First-principles data

PBE0-D3(BJ)//ωB97X-D3(BJ) run on the gas-phase dissociative ionization e⁻ + TeEtF → TeEt + F⁺ + 2 e⁻ (remark: not checked against measurements) finished: thermochemical threshold energy at 0 K = 20.90 eV
r2SCAN-D4//ωB97X-D3(BJ) run on gas-phase dissociative ionization e⁻ + SiEt(OMe) → SiEt⁺ + OCH3 + 2 e⁻ (remark: not checked against measurements) finished: thermochemical threshold energy at 0 K = 11.30 eV
r2SCAN-D4//ωB97X-D3(BJ) run on process RuFCl₃(g) + e⁻ → RuFCl₂(g) + Cl⁺(g) + 2e⁻ (remark: not checked against measurements; a ground state's spin is unsure) finished: thermochemical threshold energy at 0 K = 15.49 eV
ωB97M-V//ωB97X-D3(BJ) run on gas-phase dissociative electron attachment e⁻ + Hf(NH2)(NMe2)3 → Hf(NMe2)3 + NH2⁻ (remark: not checked against measurements) finished: thermochemical threshold energy at 0 K = 4.01 eV
PBE0-D3(BJ)//ωB97X-D3(BJ) run on gas-phase negative ion formation via e⁻ + RuOCl₃ → RuOCl₂ + Cl⁻ (remark: not checked against measurements; a ground state's spin is unsure) finished: thermochemical threshold energy at 0 K = -1.12 eV
B2GP-PLYP-D3(BJ)//ωB97X-D3(BJ) run on process POI(g) + e⁻ → PO(g) + I⁺(g) + 2e⁻ (remark: not checked against measurements) finished: thermochemical threshold energy at 0 K = 12.55 eV
r2SCAN-D4//ωB97X-D3(BJ) run on the gas-phase dissociative ionization e⁻ + PbCl2 → PbCl + Cl⁺ + 2 e⁻ (remark: not checked against measurements) finished: thermochemical threshold energy at 0 K = 16.48 eV
PBE0-D3(BJ)//ωB97X-D3(BJ) run on the gas-phase ion-pair formation e⁻ + HfCp(NH2) → Hf(NH2)⁺ + Cp⁻ + e⁻ (remark: not checked against measurements) finished: thermochemical threshold energy at 0 K = 8.83 eV
B2GP-PLYP-D3(BJ)//ωB97X-D3(BJ) run on gas-phase dissociative attachment (e + HfF(OH)₃ → OH⁻ + HfF(OH)₂) (remark: not checked against measurements) finished: thermochemical threshold energy at 0 K = 3.97 eV
PBE0-D3(BJ)//ωB97X-D3(BJ) run on SiFI⁺ + I + 2e⁻ channel in electron ionization of gaseous SiFI₂ (remark: not checked against measurements) finished: thermochemical threshold energy at 0 K = 10.94 eV
B2GP-PLYP-D3(BJ)//ωB97X-D3(BJ) run on gas-phase dissociative electron attachment e⁻ + Al(vinyl)Cl2 → Al(vinyl)Cl⁻ + Cl (remark: not checked against measurements) finished: thermochemical threshold energy at 0 K = 3.48 eV
CCSD(T)//ωB97X-D3(BJ) run on the gas-phase dissociative ionization e⁻ + CHI → CI⁺ + H + 2 e⁻ (remark: a ground state's spin is unsure; spin-contaminated) finished: thermochemical threshold energy at 0 K = 11.79 eV
PBE0-D3(BJ)//ωB97X-D3(BJ) run on gas-phase dissociative ionization e⁻ + B(iPr)Cl2 → B(iPr)Cl + Cl⁺ + 2 e⁻ (remark: not checked against measurements) finished: thermochemical threshold energy at 0 K = 18.12 eV
ωB97M-V//ωB97X-D3(BJ) run on the gas-phase dissociative ionization e⁻ + SnH2Et2 → SnH2Et⁺ + C2H5 + 2 e⁻ (remark: not checked against measurements) finished: thermochemical threshold energy at 0 K = 9.70 eV
CCSD(T)//ωB97X-D3(BJ) run on gas-phase dissociative ionization e⁻ + As(tBu) → As + tBu⁺ + 2 e⁻ (remark: not checked against measurements) finished: thermochemical threshold energy at 0 K = 8.81 eV
PBE0-D3(BJ)//ωB97X-D3(BJ) run on gas-phase dissociative ionization e⁻ + MoCp2F → MoCp2⁺ + F + 2 e⁻ (remark: not checked against measurements) finished: thermochemical threshold energy at 0 K = 10.15 eV
PBE0-D3(BJ)//ωB97X-D3(BJ) run on gas-phase dissociative ionization e⁻ + ZnEtCl → ZnCl + C2H5⁺ + 2 e⁻ (remark: not checked against measurements) finished: thermochemical threshold energy at 0 K = 10.98 eV
r2SCAN-D4//ωB97X-D3(BJ) run on gas-phase dissociative electron attachment e⁻ + IrMe2 → IrMe⁻ + CH3 (remark: not checked against measurements) finished: thermochemical threshold energy at 0 K = 1.51 eV
r2SCAN-D4//ωB97X-D3(BJ) run on electron-impact ion-pair formation from gas-phase MoH₂Cl₄ giving rearranged MoHCl₄⁺ and H⁻ (remark: not checked against measurements; the neutral has a lower form) finished: thermochemical threshold energy at 0 K = 9.13 eV
B2GP-PLYP-D3(BJ)//ωB97X-D3(BJ) run on gas-phase dissociative attachment (e + GeCl₂(OH)₂ → OH⁻ + GeCl₂(OH)) (remark: not checked against measurements) finished: thermochemical threshold energy at 0 K = 2.51 eV
PBE0-D3(BJ)//ωB97X-D3(BJ) run on gas-phase ion-pair formation e⁻ + EtNH2 → NH2CH2CH2⁺ (rearranged) + H⁻ + e⁻, parent molecule: ethylamine (remark: not checked against measurements) finished: thermochemical threshold energy at 0 K = 8.85 eV
B2GP-PLYP-D3(BJ)//ωB97X-D3(BJ) run on RuCl₃⁺ + Br + 2e⁻ channel in electron ionization of gaseous RuCl₃Br (remark: not checked against measurements; a ground state's spin is unsure) finished: thermochemical threshold energy at 0 K = 11.53 eV
r2SCAN-D4//ωB97X-D3(BJ) run on capture of a free electron by vapor-phase CF₃CF₂CHF₂ with dissociation to CHF₂CF₂⁻ + CF₃, parent molecule: 1,1,1,2,2,3,3-heptafluoropropane (remark: not checked against measurements) finished: thermochemical threshold energy at 0 K = 2.26 eV
CCSD(T)//ωB97X-D3(BJ) run on ionizing electron–molecule collision e + Co(O₂CH) → O₂CH + Co⁺ + 2e in the gas phase (remark: not checked against measurements) finished: thermochemical threshold energy at 0 K = 11.69 eV